First-principles data

NiPd8Ag2 in C2/m was studied in r2SCAN meta-GGA, where its electrons per atom (filled shells, Ni 3d) equals 8.5, its band centre from the Fermi level (filled shells, Ni 3d) equals -2.46 eV, its electrons per atom (filled shells, Pd 4d) equals 9.3, its band centre from the Fermi level (filled shells, Pd 4d) equals -2.42 eV, its electrons per atom (filled shells, Ag 4d) equals 9.8 and its band centre from the Fermi level (filled shells, Ag 4d) equals -4.29 eV.

Within r2SCAN meta-GGA, RbMnRu2O8 in P-1 is found to have a nearest neighbours (Ru–O) of 1.72 Å, a nearest neighbours (Mn–O) of 1.88 Å and a nearest neighbours (Rb–O) of 2.92 Å.